Calculations on an I atom (bonded to Al; accepting an H bond from O; one of 3 alike) of intact adsorbed AlI3 on α-cristobalite SiO2(101) surface with 4.9 single silanol groups per nm² (θ = 0.61 nm⁻²) with PBEsol ΔSCF on r²SCAN+rVV10 geometries (remark: not checked against measurements) yield an I 3d5/2 binding energy minus that of I bonded to Al in gaseous AlI3 of -0.91 eV.

Calculations on an I atom (bonded to Ti, and to Hf of the surface; one of 3 alike) of intact adsorbed TiI4 on hydroxylated monoclinic HfO2(-111), with 2.3 terminal OH and 2.3 bridging OH per nm² (coverage 0.76 per nm²) with HSE06 ΔSCF on r²SCAN+rVV10 geometries (remark: not checked against measurements; a bond of the surface opens) yield a core-level I 3d5/2 binding-energy shift (relative to I bonded to Ti in gaseous titanium tetraiodide) of -1.58 eV.